{"formula": "Fe4Pt intermetallic", "sg": "I4/m, tetragonal", "case": "magnetic ordering: UUD", "xc": "r²SCAN", "theoretical energy gap [eV]": 0.00}